Calculated properties

* C54 TiSi₂ with Mn substituted on Si sites at the (011) twin boundary, most stable site, one solute atom per 1.13 nm², with a the shortest axis and c the longest: r²SCAN distance from the Mn solute to the nearest Si atom 2.36 angstrom, distance from the Mn solute to the nearest Ti atom 2.55 angstrom, Bader charge of the Mn solute 0.05 e, magnetic moment of the Mn solute (Hirshfeld) 2.96 μB, manganese solute atomic volume from Voronoi analysis 14.0 Å3